{"formula": "gas-phase DEA reaction CH3 + e⁻ → CH2 + H⁻", "xc": "r2SCAN-D4//ωB97X-D3(BJ)", "remark": "not checked against measurements", "thermochemical threshold energy at 0 K [eV]": 3.94}
{"formula": "amorphous indium gallium zinc oxide with an atomic ratio of In:Ga:Zn = 1:2:1", "case": "In atom (bonded to 5 O; 3.86 Å from the defect) at an O vacancy holding one H (charge -1; as H on metal; the missing O was bonded to 1 In, 1 Ga and 1 Zn; nearest metals In at 2.0 Å, Zn at 2.1 Å, Ga at 2.6 Å, Ga at 3.2 Å and Zn at 3.5 Å)", "xc": "r²SCAN", "remark": "such values missed their lab check, which had only other elements; a learned potential made the glass; metals trap two of the electrons, and in HSE06 such forms are almost never as stable as charge +1; includes a lasting rearrangement of the glass; the sign means little, as η is near 1", "quadrupole coupling C_Q of ¹¹⁵In [MHz]": 239, "field-gradient asymmetry η": 0.99}
{"formula": "reaction 5 MoCl4(g) + 16 SiHCl3(g) → Mo5Si3(s) + 13 SiCl4(g) + 16 HCl(g)", "xc": "RPBE//rev-vdW-DF2", "remark": "this method missed its lab check, putting depositions too far uphill", "electronic reaction energy [eV]": -1.12, "reaction free energy with each gas at 1 bar (200 °C) [eV]": -4.31, "reaction free energy with each gas at 1 bar (300 °C) [eV]": -4.93, "reaction free energy with each gas at 1 bar (400 °C) [eV]": -5.54}
{"formula": "tetragonal P42/nmc Hf0.5Zr0.5O2 with Gd substituting 6.25% of the cation sites and charge-compensating vacancies on 1.56% of the O sites", "case": "epitaxially strained to the (001) plane of the polar phase at 0% biaxial strain, in its own lowest-energy orientation, single Hf15Zr15Gd2O63 SQS", "xc": "HSE06 on r2SCAN+rVV10 geometries", "remark": "not checked against measurements; 4f levels left out", "highest filled level relative to the polar Pca21 film's (aligned at the anions) [eV]": -0.06, "lowest empty level relative to the polar Pca21 film's (aligned at the anions) [eV]": 0.79}
{"formula": "amorphous Ta2O5 surface with an OH density of 4.7 nm⁻²", "case": "MoO2Cl2 adsorbed on a full inhibitor layer of ethanol (bound by EtOH + OH* → C2H5O* + H2O; 4.7 per nm²), less one molecule per cell,, 1.27 nm² supercell", "xc": "transition-state theory on optB88-vdW//r2SCAN+rVV10", "remark": "not checked against measurements; one patch of a glass that a learned potential made; the slab has a lower form; with estimated vibrations", "Arrhenius activation energy of molecular desorption (400 °C) [eV]": 1.14, "log10 of the rate constant of molecular desorption in s⁻¹ (250 °C)": 7.8, "log10 of the rate constant of molecular desorption in s⁻¹ (400 °C)": 10.3, "log10 of the rate constant of molecular desorption in s⁻¹ (550 °C)": 11.8}
{"formula": "amorphous SiO2 surface with an OH density of 4.1 nm⁻²", "case": "reaction O-H* + Mo(cht)(CO)3 → O-Mo(CO)3(cht·H)* (Mo(cht)(CO)3 = tricarbonyl(cycloheptatriene)molybdenum) at a full inhibitor layer of bis(dimethylamino)dimethylsilane (bound by SiMe2(NMe2)2 + H* → SiC4H12N* + C2H7N; 2.1 per nm²), less one molecule per cell,, lateral cell area 1.45 nm², under 10 Pa of gas", "xc": "transition-state theory on r2SCAN+rVV10", "remark": "not checked against measurements; a lower path may exist; one patch of a glass that a learned potential made; the reference layer relaxed to a lower form; the slab has a lower form; with estimated vibrations", "Arrhenius activation energy of the reaction from the adsorbed state (250 °C) [eV]": 1.51, "log10 of the prefactor of the reaction from the adsorbed state in s⁻¹ (250 °C)": 12.6, "log10 of the rate constant of the reaction from the adsorbed state in s⁻¹ (250 °C)": -1.9, "log10 of the reverse rate constant in s⁻¹ (250 °C)": 4.2, "log10 of the forward rate per site in s⁻¹, ignoring the reverse reaction (250 °C)": -9.1}
{"formula": "amorphous Al2O3 with one added Na atom", "case": "charge state +1, EF at midgap, averaged over the lowest-energy site of each cell", "xc": "DD-PBE0 on r2SCAN geometries", "remark": "not checked against measurements; a learned potential made the glass", "solution energy (against a free Na atom) [eV]": -2.98}
{"formula": "gas-phase dissociative electron attachment e⁻ + GaH3(PMe3) → GaH2(PMe3)⁻ + H", "xc": "PBE0-D3(BJ)//ωB97X-D3(BJ)", "remark": "not checked against measurements", "thermochemical threshold energy at 0 K [eV]": 2.71}
{"formula": "CH3CH(CH3)CH2C(CH3)CH3 adsorbed on the Ru(0001) surface", "xc": "r2SCAN+rVV10//rev-vdW-DF2", "remark": "the same calculation in rev-vdW-DF2 missed its lab check", "formation energy (against CH4(g) and H2(g)) [eV]": 3.93}
{"formula": "the gas-phase dissociation CF3CH2CHF2⁻ (rearranged) → CHF2CH2CF2⁻ + F", "case": "parent molecule: 1,1,1,3,3-pentafluoropropane", "xc": "ωB97M-V//ωB97X-D3(BJ)", "remark": "not checked against measurements; the ion is at best metastable", "dissociation energy at 0 K [eV]": 3.69}
{"formula": "bixbyite In2O3", "sg": "Ia-3", "case": "F on O's site next to a vacancy of In, charge -1, spin 1/2, on the In site with 6 O at a mean 2.19 Å, about C1 symmetry", "xc": "DD-PBE0 on HSE06 geometries", "remark": "this charge is never the stable one", "net spin on all the F atoms [electrons]": 0.00, "net spin on all the In atoms [electrons]": -0.02, "net spin on all the O atoms [electrons]": 1.02}
{"formula": "monoclinic zirconium(IV) oxide", "case": "Al dopant on a Zr site, total magnetic moment 2 μB for q = +1 and 1 μB for q = 0", "xc": "r²SCAN", "remark": "the same atoms are lower as another defect; such energies were too low in their lab check", "vertical emission energy if radiative (electron capture at charge +1) [eV]": 3.38}
{"formula": "gas-phase dissociation NbMe⁺ → Nb⁺ + CH3", "xc": "ωB97M-V//ωB97X-D3(BJ)", "remark": "not checked against measurements; an atom's spin-orbit lowering may be too small", "dissociation energy at 0 K [eV]": 2.51}
{"formula": "monoclinic HfO2", "sg": "P21/c", "case": "C on O's site next to interstitial H, on the O site with 3 Hf neighbours at a mean 2.08 Å, net spin 0 μB at charge +3 and 1 μB at charge +2, in a metastable form at charge +3", "xc": "DD-r2SCAN", "remark": "it has rearranged away from the named sites; one charge is never the lowest (negative U)", "transition level above valence band (+3/+2) [eV]": 2.69, "transition level below conduction band (+3/+2) [eV]": 3.89}
{"formula": "gas-phase silylation Ti(N(CH3)2)3Cp + Si2H6 → Ti(N(CH3)2)2(SiH3)Cp + SiH3N(CH3)2", "xc": "ωB97X-D3(BJ)", "Ti-N distance (reacting bond in the first reactant) [Å]": 1.91, "Ti-N Mayer bond order (reacting bond in the first reactant)": 1.00, "Hirshfeld charge on the Ti in the first reactant [e]": 0.44, "Si-Si distance (reacting bond in the second reactant) [Å]": 2.33, "Si-Si Mayer bond order (reacting bond in the second reactant)": 0.95, "Hirshfeld charge on the Si at the reaction site in the second reactant [e]": 0.2}
{"formula": "BH2 adsorbed on the Ir(211) surface", "xc": "rev-vdW-DF2", "remark": "some starts fell apart, so it may be short-lived", "shortest bond from adsorbate B to surface Ir [Å]": 2.05, "shortest bond from adsorbate H to surface Ir [Å]": 1.79, "B-H bond length within the adsorbate [Å]": 1.37}
{"formula": "reaction MoCp(CO)2(NO)* → MoCp(CO)(NO)* + CO* on Mo(321)", "xc": "harmonic transition-state theory on rev-vdW-DF2", "remark": "this method missed its lab check on barriers; the barrier may be too low, as DFT didn't follow the whole path; it probably has a faster way to split", "log10 of the forward rate constant in s⁻¹ (200 °C)": 8.0, "log10 of the forward rate constant in s⁻¹ (300 °C)": 8.9, "log10 of the forward rate constant in s⁻¹ (400 °C)": 9.5, "log10 of the backward rate constant in s⁻¹ (300 °C, per site at unit coverages)": 5.9, "log10 of the reaction probability per collision from the gas (300 °C)": 0.0}
{"formula": "Al(CH2CHCH2)Cl2* dissociation into AlCl2* and CH2CHCH2* on the Al/Ni-terminated NiAl(110) surface", "xc": "r2SCAN+rVV10//rev-vdW-DF2", "remark": "the same calculation in rev-vdW-DF2 missed its lab check", "activation barrier from the adsorbed reactant [eV]": 0.24, "energy of the transition state relative to the gas-phase reactant [eV]": -1.84}
{"formula": "gas-phase dissociative ionization e⁻ + TiCl(NMe2) → Ti(NMe2) + Cl⁺ + 2 e⁻", "xc": "PBE0-D3(BJ)//ωB97X-D3(BJ)", "remark": "not checked against measurements; a ground state's spin is unsure", "thermochemical threshold energy at 0 K [eV]": 18.05}
{"formula": "amorphous Al2O3 surface with an OH density of 7.2 nm⁻²", "case": "reaction Mo(C6H6)2 → Mo(C6H6)* + C6H6 at a full inhibitor layer of (dimethylamino)trimethylsilane (bound by SiMe3(NMe2) + H* → SiC3H9* + C2H7N; 2.7 per nm²), less one molecule per cell,, lateral cell area 1.11 nm², under 10 Pa of gas", "xc": "transition-state theory on rev-vdW-DF2//r2SCAN+rVV10", "remark": "not checked against measurements; from a constrained structure, not a true saddle; one patch of a glass that a learned potential made; the slab has a lower form; the true top may be higher; with estimated vibrations", "Arrhenius activation energy of the reaction from the adsorbed state (250 °C) [eV]": 1.44, "log10 of the rate constant of the reaction from the adsorbed state in s⁻¹ (250 °C)": -0.4}
{"formula": "low-density a-InGaZnO4 model with ρ = 5.24 g·cm⁻³", "case": "Zn atom (bonded to 4 O; 3.41 Å from the defect) at an O vacancy (charge +2; the missing O was bonded to 1 In, 1 Ga and 1 Zn; nearest metals In at 1.8 Å, Zn at 2.1 Å, Ga at 2.5 Å, Zn at 2.8 Å and Zn at 3.1 Å)", "xc": "r²SCAN", "remark": "such values missed their lab check; a learned potential made the glass; includes a lasting rearrangement of the glass", "quadrupole coupling C_Q of ⁶⁷Zn [MHz]": 41.2, "field-gradient asymmetry η": 0.24}
{"formula": "ZrO2 (Pca2₁) doped with Si at 6.25% of the cation sublattice", "case": "epitaxially strained to the (111) plane of the polar phase at +1% biaxial strain, in its own lowest-energy orientation, single Zr30Si2O64 SQS", "xc": "HSE06 on r2SCAN+rVV10 geometries", "remark": "not checked against measurements; the best-oriented polar phase is strongly distorted", "calculated band gap (counting any defect levels) [eV]": 5.42}
{"formula": "SiOCN glass (H atomic fraction 11%, model stoichiometry Si40O40N18C10H14)", "case": "reaction Si-C + H2 → Si-H + H-C of one molecule with one Si-C bond, at one 1.93 Å bond picked as typical, with the attacked Si bonded to 1 O, 1 N and 2 C, and the leaving C to 4 Si at angles of 102°, 107° and 113° to the bond", "xc": "r2SCAN+rVV10", "remark": "the glass is a bond-switching model", "zero-point correction to the energy of the molecule beside the bond before it reacts (relative to the free gas and the empty glass) [eV]": 0.23, "zero-point correction to the reaction energy (from the free gas and the empty glass) [eV]": 0.31}
{"formula": "the aqueous equilibrium [ZrCl(OH)(H2O)6]²⁺ ⇌ [ZrCl(OH)2(H2O)3]⁺ + 2 H2O + H⁺", "xc": "ωB97M-V/C-PCM//B3LYP-D4 with no outer waters and a literature proton hydration energy", "remark": "the same calculation in ωB97M-V/SMD missed its lab check", "pKa at 25 °C": -9.7}